HSE06 on r2SCAN+rVV10 geometries run on a 4-layer stack of GaSe in AbbA BccB CbbC BaaB stacking, sites lettered from the bottom, anions in capitals (remark: not checked against measurements) finished: CBM weight on layer 1 from the bottom = 21 %, CBM weight on layer 2 from the bottom = 32 %, CBM weight on layer 3 from the bottom = 30 %, CBM weight on layer 4 from the bottom = 17 %